Simulation summary

w-aluminium nitride, interstitial aluminum (Al(i)), charge 0, spin 1/2, about Cs symmetry, nucleus: N with 5 Al at 1.94 to 2.12 Å, 3.82 Å from the atom with the most spin, mean of 2 alike
functional: r2SCAN on HSE06 geometries
remark: in a test radical the isotropic part was over 25% off the all-electron value
isotropic ¹⁴N hyperfine coupling a: 19.0 MHz
axial ¹⁴N hyperfine coupling b (A∥ = a + 2b): 0.97 MHz

wurtzite gallium mononitride (P63mc), substitutional antimony impurity at the nitrogen site (Sb(N)), charge +2, spin 1, about C1 symmetry, nucleus: N with 4 Ga at 1.90 to 1.98 Å, 3.25 Å from the atom with the most spin, mean of 2 alike
functional: DD-PBE0 on HSE06 geometries
remark: the ground state is unsure
isotropic ¹⁴N hyperfine coupling a: 5.25 MHz
axial ¹⁴N hyperfine coupling b (A∥ = a + 2b): 2.52 MHz
quadrupole coupling eQVzz/h of ¹⁴N: 0.53 MHz
net spin on the atom (in its Voronoi cell): 0.096 electrons

β-trisilicon tetranitride, substitutional carbon impurity at the nitrogen site (C(N)), charge 0, spin 1/2, on the N site with 3 Si at a mean 1.73 Å, about C3h symmetry, nucleus: N with 3 Si at 1.73 Å, 5.79 Å from the atom with the most spin, mean of 2 alike
functional: DD-PBE0 on HSE06 geometries
isotropic ¹⁴N hyperfine coupling a: 0.29 MHz
axial ¹⁴N hyperfine coupling b (A∥ = a + 2b): 0.20 MHz
quadrupole coupling eQVzz/h of ¹⁴N: -2.30 MHz
net spin on the atom (in its Voronoi cell): 0.003 electrons

sinoite (disilicon dinitride oxide), carbon-vacancy pair (C(N)–V(N)), charge -1, spin 1/2, about C1 symmetry, nucleus: N with 3 Si at 1.70 to 1.75 Å, 1.75 Å from the atom with the most spin
functional: PBEsol on HSE06 geometries
isotropic ¹⁴N hyperfine coupling a: 24.6 MHz
axial ¹⁴N hyperfine coupling b (A∥ = a + 2b): 2.23 MHz
quadrupole coupling eQVzz/h of ¹⁴N: -2.10 MHz
net spin on the atom (in its Voronoi cell): 0.051 electrons